DFT results

Crystal	Symmetry	Functional	R at λ = 450 nm [%]	R at λ = 550 nm [%]	R at λ = 633 nm [%]	R at λ = 650 nm [%]
orthorhombic Mg₃NbRh₄	Pmmm	r²SCAN	55	56	57	57
orthorhombic MgNi₅P₃	Cmcm	r²SCAN	48	55	56	56
monoclinic La₃Sc₇Pt₄	C2/m	r²SCAN	48	55	57	58
CrCo5Ga4	P4/mmm	r²SCAN	48	48	47	48
orthorhombic Nb₃VMo₈	Immm	r²SCAN	58	58	59	59
tetragonal Y₄ScTe₅	I4/mmm	r2SCAN+rVV10	22	16	31	35
NdGa2Al2	I4/mmm	r²SCAN	59	59	61	62
rhombohedral MgHfP₂	R-3m	r²SCAN	32	50	55	54
Pt2AuSi4	R-3m	r²SCAN	47	52	55	56
Heusler Cu₂HfAl	Fm-3m	r²SCAN	35	49	54	54
monoclinic Pd₈SiBi₂	C2/m	r²SCAN	48	55	58	58
orthorhombic Hf₆NbIr₅	Cmmm	r²SCAN	50	54	55	55
orthorhombic BaZnGa₂Si	Imm2	r²SCAN	61	54	52	52
SrRu4B4	P42/n	r²SCAN	48	49	48	48
FeB-type NdPt	-	r²SCAN	50	45	42	42
tetragonal Y₂MgZn₄Ga₃	P-4m2	r²SCAN	53	54	54	55
orthorhombic Y₂AgSe	Cmcm	r²SCAN	28	43	58	59
Hf3Sn	Pm-3m	r²SCAN	50	47	63	64
tetragonal Ba₂AuAl₇	P4mm	r²SCAN	57	58	58	57
tetragonal MnPd₅Ag₂	I4/mmm	r²SCAN	59	58	63	64
cubic ScPd₂Sb	Fm-3m	r²SCAN	36	50	63	64
tetragonal MgFe₄Al₈	I4/mmm	r²SCAN	49	47	50	51
orthorhombic Ca₂Pd₂Al	Fdd2	r²SCAN	49	62	69	70
tetragonal Ti₅Fe₄Al	P4/mmm	r²SCAN	48	51	53	54